First-principles data

With HSE, we obtain for the N(O)–N(O) center in α-alumina in R3̄c (Q = +2, S = 1, ~C1) a net unpaired spin on all aluminum atoms combined of 0.19 electrons, a net unpaired spin on all nitrogen atoms combined of 1.60 electrons and a net unpaired spin on all oxygen atoms combined of 0.22 electrons. With PBEsol on HSE06 geometries, we obtain for B on Al's site next to a vacancy of Al in wurtzite AlN in P63mc (charge 0, spin 3/2, about C1 symmetry) a net unpaired spin on all aluminum atoms combined of 0.07 electrons, a net unpaired spin on all boron atoms combined of -0.01 electrons and a net unpaired spin on all nitrogen atoms combined of 2.94 electrons.